Calculated properties

With harmonic transition-state theory on RPBE//rev-vdW-DF2, we obtain for the reaction Ir(EtCp)(chd)* → Ir(chd)* + (EtCp)* on Ir(211) precovered with 7.7 O per nm² (1.82 nm² cell, chd: 1,3-cyclohexadiene) (remark: an adsorbate's ring lies on the surface, and has nearly left its metal; the barrier may be too high, as the path starts above the reactants' lowest state; may be too fast, as any rise to the separated fragments isn't counted; the reactant is unbound in this method, so this means little) a base-10 logarithm of the forward reaction rate constant in s⁻¹ at 200 °C of 11.5, a base-10 logarithm of the forward reaction rate constant in s⁻¹ at 300 °C of 11.9 and a base-10 logarithm of the forward reaction rate constant in s⁻¹ at 400 °C of 12.2.

With harmonic transition-state theory on RPBE//rev-vdW-DF2, we obtain for the reaction TaH3(NH3)Cp2* → TaH2(NH3)Cp2* + H* on N-terminated ε-TaN(10-11) (remark: an adsorbate's ring lies on the surface, and has nearly left its metal; a lower path, on which other bonds change too, may exist) a base-10 logarithm of the forward reaction rate constant in s⁻¹ at 200 °C of 9.6, a base-10 logarithm of the forward reaction rate constant in s⁻¹ at 300 °C of 10.3, a base-10 logarithm of the forward reaction rate constant in s⁻¹ at 400 °C of 10.7 and a log10 of the reverse rate constant in s⁻¹ at 300 °C, per site at unit coverages of -2.8.

Calculations on the reaction SiClI3* → SiI3* + Cl* on Co/Si-terminated CoSi2(110) with harmonic transition-state theory on RPBE//rev-vdW-DF2 (remark: a lower path, on which other bonds change too, may exist; the reactant is unbound in this method, so this means little) yield a base-10 logarithm of the forward reaction rate constant in s⁻¹ at 200 °C of 8.1, a base-10 logarithm of the forward reaction rate constant in s⁻¹ at 300 °C of 9.0 and a base-10 logarithm of the forward reaction rate constant in s⁻¹ at 400 °C of 9.6.

Calculations on the reaction Ru(C6H6)(chd)* + O* → Ru(cyclo[CCHCHCHCHCH])(chd)* + OH* on Ru(0001) precovered with 7.5 O per nm² (1.59 nm² cell, chd: 1,3-cyclohexadiene) with harmonic transition-state theory on r2SCAN+rVV10//rev-vdW-DF2 (remark: the same calculation in rev-vdW-DF2 missed its lab check on clean surfaces' barriers; a lower path, on which other bonds change too, may exist; may be too fast, as any rise to the separated fragments isn't counted) yield a lg(kf/s⁻¹) at 200 °C, site-normalised, unit coverages of -4.3, a lg(kf/s⁻¹) at 300 °C, site-normalised, unit coverages of -1.3 and a lg(kf/s⁻¹) at 400 °C, site-normalised, unit coverages of 0.9.

With harmonic transition-state theory on rev-vdW-DF2, we obtain for the reaction MoOCl3* → MoCl3* + O* on Mo(110) precovered with 10.7 Si per nm² (1.12 nm² cell) (remark: this method missed its lab check on clean surfaces' barriers; the surface itself rearranges; only an estimate, as no saddle converged; may be too fast, as any rise to the separated fragments isn't counted) a base-10 logarithm of the forward reaction rate constant in s⁻¹ at 200 °C of 11.8, a base-10 logarithm of the forward reaction rate constant in s⁻¹ at 300 °C of 11.9, a base-10 logarithm of the forward reaction rate constant in s⁻¹ at 400 °C of 11.9 and a reactive sticking coefficient at 300 °C (log10) of 0.0.

Calculations on *(CH₃)₃CNH₂ → *CH₃C(CH₂)(CH₃)NH₂ + *H on PF₃*-precovered Rh(111), 3.0 PF₃* nm⁻² (A = 1.01 nm²) with harmonic transition-state theory on optB88-vdW//rev-vdW-DF2 (remark: the same calculation in rev-vdW-DF2 missed its lab check on clean surfaces' barriers; may be too fast, as any rise to the separated fragments isn't counted) yield a base-10 logarithm of the forward reaction rate constant in s⁻¹ at 200 °C of 3.2, a base-10 logarithm of the forward reaction rate constant in s⁻¹ at 300 °C of 4.8 and a base-10 logarithm of the forward reaction rate constant in s⁻¹ at 400 °C of 5.9.

With harmonic transition-state theory on RPBE//rev-vdW-DF2, we obtain for the reaction acac* → CH3C(CH)O* + CH3CO* on Al-terminated NiAl(100) (acac: acetylacetonate) (remark: the barrier may be too low, as DFT didn't follow the whole path) a base-10 logarithm of the forward reaction rate constant in s⁻¹ at 200 °C of 12.7, a base-10 logarithm of the forward reaction rate constant in s⁻¹ at 300 °C of 12.9, a base-10 logarithm of the forward reaction rate constant in s⁻¹ at 400 °C of 13.1 and a log10 of the reverse rate constant in s⁻¹ at 300 °C, per site at unit coverages of 3.7.

With harmonic transition-state theory on optB88-vdW//rev-vdW-DF2, we obtain for the elementary step Al(C₂H₅)₃(ads) + ZrF₄(ads) → Al(C₂H₅)₃F(ads) + ZrF₃(ads) on Al-terminated D0_23 ZrAl₃(110) (remark: the same calculation in rev-vdW-DF2 missed its lab check on barriers; the barrier may be too low, as DFT didn't follow the whole path) a lg(kf/s⁻¹) at 200 °C, site-normalised, unit coverages of -0.2, a lg(kf/s⁻¹) at 300 °C, site-normalised, unit coverages of 2.4, a lg(kf/s⁻¹) at 400 °C, site-normalised, unit coverages of 4.3 and a log10 of the reverse rate constant in s⁻¹ at 300 °C, per site at unit coverages of 5.9.

With harmonic transition-state theory on RPBE//rev-vdW-DF2, we obtain for the reaction TiCpCl3* → Ti(cyclo[CCHCHCHCH])Cl3* + H* on Al-terminated γ-TiAl(110) precovered with 7.3 Cl per nm² (A = 1.37 nm²) (remark: the surface itself rearranges; may include the slab's own magnetism; the layer rearranges into a lower form than its reference; counts from the reactant's rearranged layer; the top may be too high, as its layer is in a higher form than the reactant's; the search may have missed a lower arrangement of the layer; may include a further rebuilding of the surface; the layer is metastable; may be too fast, as any rise to the separated fragments isn't counted; the reactant is unbound in this method, so this means little) a base-10 logarithm of the forward reaction rate constant in s⁻¹ at 200 °C of -10.1, a base-10 logarithm of the forward reaction rate constant in s⁻¹ at 300 °C of -6.2 and a base-10 logarithm of the forward reaction rate constant in s⁻¹ at 400 °C of -3.4.

Calculations on the reaction MoH* + H* → Mo* + H2* on Mo/Si-terminated tetragonal MoSi2(110) with harmonic transition-state theory on rev-vdW-DF2 (remark: this method missed its lab check on barriers) yield a lg(kf/s⁻¹) at 200 °C, site-normalised, unit coverages of 9.0, a lg(kf/s⁻¹) at 300 °C, site-normalised, unit coverages of 9.7, a lg(kf/s⁻¹) at 400 °C, site-normalised, unit coverages of 10.2 and a log10 of the reverse rate constant in s⁻¹ at 300 °C, per site at unit coverages of 11.7.